Compound	Symmetry	Case	Functional	Remark	Result
the reaction H2* + O* → OH* + H* on Ru(10-15)	-	-	harmonic transition-state theory on optB88-vdW//rev-vdW-DF2	the same calculation in rev-vdW-DF2 missed its lab check on barriers	log10 of the forward rate constant in s⁻¹ at 200 °C, per site at unit coverages 2.2; log10 of the forward rate constant in s⁻¹ at 300 °C, per site at unit coverages 3.9; log10 of the forward rate constant in s⁻¹ at 400 °C, per site at unit coverages 5.1; log10 of the backward rate constant in site⁻¹ s⁻¹ at 300 °C and unit coverages 2.6
diamond cubic Si	Fd-3m, no. 227	point defect Cr_{Si}, charge 0, spin 1, about Td symmetry	DFT-HSE06	may be spin-contaminated	net unpaired spin on all chromium atoms combined 3.41 electrons; net unpaired spin on all silicon atoms combined -1.41 electrons
otherwise H-covered 4H-SiC(0001) with bilayer steps	-	reaction C3H8(g) → CH(CH3)2* + H* (dissociative adsorption) at two neighbouring atoms of a step's edge (bare C and bare C), 2.62 nm² cell	r2SCAN+rVV10	this method missed its lab check on barriers; a spin crossing wasn't calculated	activation barrier relative to the adsorbed state 0.58 eV; saddle-point energy relative to the separated reactants 0.32 eV; activation energy for the back reaction 2.31 eV; ΔE‡_overall, largest rise from any state to a subsequent one 0.58 eV
amorphous indium-zinc oxide (1:5 In:Zn)	-	O atom (bonded to 4 Zn; 3.21 Å from the defect) at an O vacancy (charge 0; the missing O was bonded to 1 In and 3 Zn; nearest metals Zn at 1.6 Å, Zn at 1.7 Å, In at 2.2 Å, Zn at 2.6 Å and Zn at 3.1 Å)	HSE06 on r2SCAN geometries	such values missed their lab check; a learned potential made the glass	nuclear quadrupole coupling constant C_Q of ¹⁷O -2.06 MHz